Calculated properties

## monoclinic HfO2 in P21/c, F on O's site next to Lu on Hf's site, charge -1, spin 1/2, on the O site with 3 Hf at a mean 2.08 Å, about C1 symmetry, nucleus: Hf with 7 O at 2.04 to 2.26 Å, 5.65 Å from the atom with the most spin
DD-PBE0 on HSE06 geometries results
remark: hardly checked against measurements for such a metal; the orbital term is left out, and may be large; the isotropic part lacks core polarization
A_iso(¹⁷⁷Hf): 18.1 MHz
dipolar ¹⁷⁷Hf hyperfine coupling constant T (A∥ = a_iso + 2T): -0.45 MHz

## Na atom occupying an Ni site in amorphous Ni50Zr50, mean across local environments, one per site
PBEsol on r2SCAN geometries results
remark: the same calculation in r2SCAN missed its lab check; a learned potential made the glass; only 1 site gave a value; sites were chosen for an easy hop of the host's atom
Ea(vacancy hop) − Ea(Ni self-hop), from barrier difference minus vacancy binding: -0.62 eV

## Al(CH3)2Cl adsorbed on Al/Sc-terminated Al3Sc(111) precovered with 2.5 (MeCp) per nm², lateral cell area: 2.03 nm²
optB88-vdW//rev-vdW-DF2 results
remark: the same calculation in rev-vdW-DF2 missed its lab check on clean surfaces; the surface itself rearranges; the layer rearranges into a higher form than its reference, and a lower one may exist; an adsorbed state may be short-lived; may include a further rebuilding of the surface; the clean surface's cell may differ in width
shift in adsorption energy vs. the clean surface (positive if weaker): 0.48 eV

## SiH2CH3 adsorbed on the Si-terminated Mo3Si(110) surface pre-covered by 7.4 Br nm⁻², lateral cell area: 1.35 nm²
rev-vdW-DF2 results
remark: this method missed its lab check on clean surfaces
formation energy relative to CH4(g), SiH4(g) and H2(g): 0.45 eV
shift in adsorption energy vs. the clean surface (positive if weaker): 1.52 eV

## gaseous Ir(acac)(cod), name: (acetylacetonato)(1,5-cyclooctadiene)iridium
G0W0@ωB97X-D3(BJ)//ωB97X-D3(BJ) results
remark: not checked against measurements
BE of occupied level 25 (levels counted from the highest, degeneracies grouped): 16.6 eV
BE of occupied level 26 (levels counted from the highest, degeneracies grouped): 16.9 eV
BE of occupied level 27 (levels counted from the highest, degeneracies grouped): 17.7 eV
BE of occupied level 28 (levels counted from the highest, degeneracies grouped): 17.8 eV
BE of occupied level 29 (levels counted from the highest, degeneracies grouped): 19.2 eV
BE of occupied level 30 (levels counted from the highest, degeneracies grouped): 19.3 eV

## amorphous Si3N4 surface terminated with 4.3 NH2 and 4.3 NH per nm², etch step (*N)2SiF2 + HF(g) + HF(g) → (*N)SiF3 + *NH + HF(g) (HF breaking the Si-N back bond, with a second HF as the proton's relay; once the site has reacted with 1 HF), Si site with initial bond lengths Si-F 1.59, 1.60 Å and Si-N 1.71, 1.73 Å, breaking the 1.71 Å bond, 1.16 nm² cell
transition-state theory on rev-vdW-DF2//r2SCAN+rVV10 results
remark: r2SCAN+rVV10 missed its lab check on barriers; a higher saddle may lie on the way; a proton is already shared or passed in the adsorbed state; its edge-sharing tetrahedra may be unusually reactive; one patch of a glass that a learned potential made; one site of one small amorphous model; the surface is metastable, as it has a lower form
log₁₀[k(25 °C)/s⁻¹] for reaction from the adsorbed complex: -6.1
log₁₀[k(250 °C)/s⁻¹] for reaction from the adsorbed complex: 1.9
log₁₀[k(600 °C)/s⁻¹] for reaction from the adsorbed complex: 6.2

## clean Cu(111), reaction F* + SiMe3* → SiMe3F (ligand's removal by a reducing agent's fragment; following SiMe3F → SiMe3* + F*; the grafted Si is bonded to three Cu of the surface), lateral cell area of 0.88 nm²
transition-state theory on rev-vdW-DF2//r2SCAN+rVV10 results
remark: not checked against measurements
log10 of k in 1/s for the activated step at a temperature of 100 °C: 4.8
log10 of k in 1/s for the activated step at a temperature of 200 °C: 6.6
log10 of k in 1/s for the activated step at a temperature of 300 °C: 7.7
log10 of k in 1/s for the activated step at a temperature of 400 °C: 8.6

## SiH2Cl2 on anatase TiO2(001) after fluorination, bearing 4.7 terminal F per square nanometre, 0.78 intact molecules per nm²
r2SCAN+rVV10 results
remark: partly dissociated, with a bond stretched by over 18%; the real surface's reconstruction is left out; at best metastable, as a reacted form is lower in r2SCAN+rVV10
E_def(surface): 1.54 eV
distortion energy of the adsorbate, E_dist,ads: 2.69 eV
interaction energy of adsorbate and substrate frozen in their adsorbed geometries: -5.11 eV
non-local van der Waals contribution to the adsorption energy: -0.40 eV
change in zero-point vibrational energy on adsorption: 0.05 eV
highest harmonic wavenumber of the adsorbate: 2300 1/cm

## α-cristobalite SiO2(101), 4.9 ≡Si–OH per nm², one impact of a neutral 25 eV Ar atom, target at 0 K, bombarded at normal incidence, line of incidence 0.60 Å from H (0.1 Å above the surface) and 1.31 Å from O (0.3 Å deep), depth zero at the highest host atom, negative on the vacuum side
r2SCAN molecular dynamics results
remark: the total energy wasn't well conserved; one trajectory, not a mean
kinetic energy (KE) of the bombarding particle after 33.9 fs: 12.51 eV
kinetic energy (KE) of the bombarding particle after 42.4 fs: 9.48 eV
kinetic energy (KE) of the bombarding particle after 63.4 fs: 5.91 eV
kinetic energy (KE) of the bombarding particle after 94.3 fs: 2.37 eV
kinetic energy (KE) of the bombarding particle after 137.4 fs: 0.50 eV
kinetic energy (KE) of the bombarding particle after 218 fs: 0.06 eV

## out-diffusion of P toward the Si-terminated hexagonal MoSi2(10-11) surface, initial state: most stable subsurface site down to 2.15 Å, final state: most stable surface site, 1.4 P atoms nm⁻²
rev-vdW-DF2 results
remark: not checked against measurements; a host atom moved far off its site; metastable, as a structure with a displaced host atom lies over 1 eV lower; the saddle leads to a state with a displaced host atom
Ea (overall, without ZPE): 0.70 eV
zero-point energy correction to the barrier: -0.02 eV
pre-exponential factor at 300 °C: 6.5e+12 s⁻¹

## Ru(0001), with a quarter layer of O in hcp hollows (2×2), C atom (in C2H5Zn; bonded to 2 H, C and Zn) of reacted ZnEt2 (split into C2H5Zn (on Ru) and C2H5 (on Ru)), coverage 0.57 per nm²
RPBE ΔSCF on r2SCAN+rVV10 geometries results
remark: its lab check passed, but had no case like this; other products may be lower
C 1s core-level binding energy relative to EF (calibrated against one experimental peak): 283.19 eV

## Ge(110), with one H on each top Ge atom, etch step (*Ge)(*GeH)GeBr2 + Br(g) → (*GeH)GeBr3 + *Ge• (Br• breaking the Ge-Ge back bond; once the site has reacted with 1 HBr), 1.36 nm² cell
rev-vdW-DF2//r2SCAN+rVV10 results
remark: not checked against measurements; without the halogen atom's spin-orbit coupling
ΔE_rxn (separated reactants → product): -2.39 eV

## [WCl(OH)5]²⁻(aq), octahedral triplet, two unpaired electrons
ωB97M-V/SMD//B3LYP-D4 with no outer waters results
highest occupied molecular orbital (HOMO) energy: -6.491 eV
LUMO energy level (E_LUMO, potentially a diffuse state): 0.817 eV
ΔG_solv (implicit solvent): -881.9 kJ/mol
μ (center-of-mass origin): 6.12 D

## the aqueous cleavage of the Si-N bond of Si(NH2)2(OH)-NH2 (a cluster model of silicon nitride) by H3PO4 with H3O⁺, 3 further explicit waters, etchant at 1 mol/L, its parts already together, associative path
ωB97M-V/C-PCM//B3LYP-D4 results
remark: this method missed its lab check; in ωB97M-V/SMD it lies below a neighboring minimum, so is no barrier from that side
free energy of the H-transfer transition state TS4 relative to the isolated reactants at 25 °C: -122.4 kJ/mol

## reaction MoCl5(g) + 5/2 CH3OH(g) → Mo(s) + 5/2 HCHO(g) + 5 HCl(g)
RPBE//rev-vdW-DF2 results
remark: this method missed its lab check, putting depositions too far uphill
electronic reaction energy ΔEr: 3.19 eV
free energy change of the reaction at 200 °C, 1 bar of each gas: 0.04 eV
free energy change of the reaction at 300 °C, 1 bar of each gas: -0.48 eV
free energy change of the reaction at 400 °C, 1 bar of each gas: -0.99 eV

## Zn-on-Hf substitutional defect near the amorphous HfO2/amorphous In3GaZn2O8 heterointerface, distance to interface 1 = 2.0 Å, in a-HfO2, O coordination number 8
HISS results
remark: one site in one model; shallow levels aren't counted; includes a wider rearrangement of the stack
equilibrium trap charge state with EF at Ev of a-In3GaZn2O8: 2 e
stable charge state with the Fermi level at the conduction band minimum of a-In3GaZn2O8: -2 e

## NiSi2 in Fm-3m, Ir migration by the vacancy mechanism, on Ni's site, paired with a vacancy of Ni
PBEsol on r2SCAN geometries results
remark: not checked against measurements; an upper bound; activation energies built on it missed their lab check
activation energy for migration in three dimensions: 4.34 eV
highest transition-state energy among the impurity hops, referenced to the ground-state impurity–vacancy complex: 2.71 eV

## amorphous 10:1:1 indium-gallium-zinc oxide, O atom (neighbours Ga at 1.89 Å (which has 4 O), In at 2.19 Å (5 O), In at 2.20 Å (5 O), In at 2.51 Å (6 O)), quenched sample no. 5, free of defects
HSE06 ΔSCF on r2SCAN geometries results
remark: not checked against measurements; a learned potential made the glass
oxygen 1s core-level binding energy minus its mean value in the film without defects: 0.29 eV

## H:Si0.5Ge0.5(100)-2×1 (two H per dimer, one on each atom), reaction Si-H* + AlCl3 → Si-AlCl2* + HCl (ligand exchange on a hydrogen-ended surface), lateral cell area of 1.22 nm²
HSE06-D3(BJ)//r2SCAN+rVV10 results
remark: not checked against measurements; one random arrangement of the alloy
ΔE_ads before reaction (negative if bound): -0.96 eV
energy change on going from the separated reactants to the separated products: 0.69 eV
reaction energy from separated reactants to adsorbed products, before desorption: 0.16 eV
desorption energy E_des (gaseous product): 0.54 eV

## Pca2_1 ZrO2 (001) slab in vacuum (6 cation layers), Ps ∥ c, 1×2, 2 OH⁻ added on the face the polarization points toward and 2 H⁺ on the opposite face, 1 Nb for Zr with 1 N for O per 53 Å² cell, dopants in the first cation layer at the face the polarization points toward
r2SCAN+rVV10 results
remark: this method missed its lab check; includes a lasting rearrangement of the host
segregation energy relative to the film centre, negative if favourable: -1.122 eV per Nb

## reaction Ti(N(CH3)2)4(g) → Ti(s) + 4 HCN(g) + 2 H2(g) + 4 CH4(g)
RPBE//rev-vdW-DF2 results
remark: this method missed its lab check, putting depositions too far uphill
electronic reaction energy ΔEr: 5.07 eV
free energy change of the reaction at 200 °C, 1 bar of each gas: -1.98 eV
free energy change of the reaction at 300 °C, 1 bar of each gas: -3.24 eV
free energy change of the reaction at 400 °C, 1 bar of each gas: -4.50 eV

## TaN(100) slab (cubic polymorph), initially bare, with F surface coverage of 20.8 atoms per square nanometre, removal of one surface atom as NF3(g), A = 0.77 nm² per surface cell
r2SCAN+rVV10 results
remark: not checked against measurements; a rebuilt layer, which a real surface needn't reach; an upper bound; r2SCAN+rVV10's magnetism here may be an artefact; the slab may be too thin; the starting surface has a lower form
E_rem, lowest value among the sites found, any ligands sourced from the surface: 15.48 eV

## monoclinic HfO2(001) slab confined between the (001) faces of two TaN electrodes, N atom (bonded to 5 Ta at 2.06 to 2.21 Å; 2.4 Å from the defect's centre; 2.1 Å into the electrode from the electrode's outer plane) at interstitial O (3.4 Å into the electrode from the electrode's outer plane) in a stack
r²SCAN results
remark: one small model of the interface; the stack has a lower, rebuilt form; includes a wider rearrangement of the stack
N Bader charge (ground state): -1.75 e

## the transition state of the gas-phase protolysis MoOCl3 + N2H4 → MoO(NH2NH)Cl2 + HCl, doublet path
ωB97X-D3(BJ) results
r_Mo–Cl (breaking bond): 3.87 angstrom
breaking-bond Mo-Cl MBO: 0.04
r_H–N (breaking bond): 1.16 angstrom
breaking-bond H-N MBO: 0.59
r_Mo–N (forming bond): 2.09 angstrom
Mayer bond order (MBO) of the Mo–N bond being formed: 1.21

## amorphous 2:1:2 indium-gallium-zinc oxide, O atom (bonded to 2 In and 1 Zn; 3.44 Å from the defect) at interstitial H (charge +1; as a hydroxyl; nearest metals Zn at 2.5 Å, In at 2.6 Å, In at 2.7 Å, Zn at 2.9 Å and In at 3.1 Å)
r²SCAN results
remark: not checked against measurements; a learned potential made the glass; without the cell's charged background, about 0.2 eV higher per unit of positive charge; with the core hole its sign may differ
ΔEB(O 1s, initial state) with respect to the pristine-film O average: -0.48 eV
O 1s BE shift (initial state only, same atom, defective minus pristine): 0.06 eV

## the aqueous cleavage of the Ga-N bond of Ga(NH2)2(NH3)-NHGa(NH2)2(NH3) (a cluster model of GaN) by H2O2 (keeping its O-O bond), 3 further explicit waters, etchant at 1 mol/L, a path on which the metal first binds the new group
LC-ωPBE-D3(BJ)/SMD//B3LYP-D4 results
remark: this method missed its lab check; includes the metal's uptake of water; the metal may hold too few waters; forms with a further bridge, which can be much lower, were left out
G(reactant complex) − G(separated reactants) at 25 °C: -124.2 kJ/mol
first transition-state free energy referenced to the reactants at infinite separation (gallium–oxygen bond formation, 25 °C): -90.1 kJ/mol
Gibbs free energy change from the separated reactants to the bond-intact intermediate bearing a new non-water ligand on the metal center at 25 °C: -121.3 kJ/mol
G_rel(TS2) at 25 °C (Ga–N bond rupture, isolated reactants = 0): -81.6 kJ/mol
ΔG(separated reactants → product complex) at 25 °C: -124.3 kJ/mol

## MoN in Pnma, no. 62, S diffusing interstitially, S on the N site with that atom kicked out in the ground state, along the fastest diffusion direction, [010], at 1 bar S2, assuming a dilute solution and no compound formation
r2SCAN+rVV10 + harmonic transition-state theory on rescaled r2SCAN geometries and vibrations results
remark: not checked against measurements; the defect's cell may have distorted, which slightly raises its energy; the small cell strains the interstitial, raising its energy; the barrier along one axis is at rougher settings; a lower path may have been missed
log₁₀ of the permeability Φ (atoms m⁻¹ s⁻¹) at 100 °C: -90.3
log₁₀ of the permeability Φ (atoms m⁻¹ s⁻¹) at 400 °C: -42.5
log₁₀ of the permeability Φ (atoms m⁻¹ s⁻¹) at 800 °C: -20.3

## SiH2Cl2* → SiHCl2* + H* on O-precovered, Si-terminated tetragonal WSi2(112) (14.5 O/nm²), lateral cell area: 1.24 nm²
rev-vdW-DF2 results
remark: this method missed its lab check on clean surfaces' barriers; the surface itself rearranges; the layer rearranges into a higher form than its reference, and a lower one may exist; an adsorbed state may be short-lived; the layer rearranges into a lower form than its reference; the layer has a lower arrangement that the search missed; the barrier may be too high, as the path starts above the reactants' lowest state; may include a further rebuilding of the surface
reverse activation barrier from the separately adsorbed products: 2.10 eV

## alpha-AlF3 (01-12), 6-fold coordinated site, reaction Al* + 3 F* + Htfac(g) → Al vacancy + AlF2(tfac)(g) + HF(g) (tfac = trifluoroacetylacetonate) at a top Al atom (originally bonded to 6 F), A = 1.92 nm² per surface cell
rev-vdW-DF2//r2SCAN+rVV10 results
remark: r2SCAN+rVV10 missed its lab check on which materials etch
ΔE_overall per atom removed: 3.93 eV

## amorphous gallium zinc oxide with an atomic Ga:Zn ratio of 1:5, Ga atom (bonded to 4 O; 3.85 Å from the defect) at interstitial H (charge +1; as a hydroxyl; nearest metals Zn at 2.5 Å, Zn at 2.6 Å, Zn at 2.6 Å, Zn at 2.7 Å and Zn at 2.7 Å)
LAK on r2SCAN geometries results
remark: such values missed their lab check; a learned potential made the glass; includes a lasting rearrangement of the glass; the sign means little, as η is near 1
gallium-71 quadrupolar coupling C_Q: 8.3 MHz

## P21/c monoclinic phase of ZrO2 with Tm dopants at 6.25% of cation sites and charge-neutralizing O vacancies at 1.56% of sites, σ = 0, single SQS configuration, Zr30Tm2O63
r2SCAN+rVV10 results
average AIM (Bader) charge of Tm: 2.19 e
average AIM (Bader) charge of Zr: 2.68 e
average AIM (Bader) charge of O: -1.35 e

## solid ScF3 in Pm-3m, etch reaction ScF3(s) + NMe3(g) → ScF3(NMe3)(g)
r2SCAN+rVV10 results
ΔE_overall per atom removed: 2.04 eV